Simulation summary

When C₁₇H₁₇N₃OS in P1̄, triclinic is calculated with r2SCAN+rVV10, the energy separation between the two highest valence bands is 0.03 eV.
When NiSbF5 in P-1 is calculated with r2SCAN+U, the m*h (25° off [111̄]) is 1.9 m₀, the m*h (10° off [11̄1̄]) is 7.1 m₀ and the m*h (24° off [11̄1]) is 30 m₀.
We ran r2SCAN on Mg2Ni3Ga in R-3m and found that its ratio of absorption cross-section to particle volume for a small sphere suspended in water at wavelengths of 400 to 700 nm is 22 μm²/μm³ and its ratio of absorption cross-section to particle volume for a small sphere suspended in water at wavelengths of 700 to 1350 nm is 3.8 μm²/μm³.
When ScGa2 in Cmmm is calculated with r2SCAN, the D(EF) is 0.40 per eV per atom.
We ran r2SCAN on Ni₅Sb₂ in C2/m, monoclinic and found that its D(EF) is 0.73 per eV per atom.
When VWNiIr in Pmmm, orthorhombic is calculated with r2SCAN (remark: metallic, and in good metals electrons carry most of the heat), the κe (Wiedemann–Franz, 300 K) is 57 W/(m K), the ratio of bulk to shear moduli (K/G) is 2.12, the speed of longitudinal sound waves is 5.59 km/s, the transverse elastic wave velocity vt is 3.01 km/s, the Debye sound velocity vD is 3.36 km/s, the Debye temperature (ΘD) is 422 K and the minimum lattice thermal conductivity is 1.2 W/(m K).
When K₂NdP₂S₇ in P2₁/c, monoclinic is calculated with r2SCAN+rVV10 shifted to the HSE06 gap, the n∞ is 2.17, the electronic part of the relative permittivity (εel) is 4.69, the index of refraction at 589 nm is 2.25, the double refraction at long wavelengths is 0.109, the Δn at 589 nm is 0.129 and the Abbe number is 18.
We ran r2SCAN+rVV10 on TlTaSBr4 in C2 and found that its Vzz at the S nucleus is -2.10 ×10²¹ V/m², its asymmetry parameter of the electric field gradient at S is 0.66, its unsigned quadrupole coupling constant (QCC) of S is 3.53 MHz and its frequency of the uppermost S NQR line is 1.89 MHz.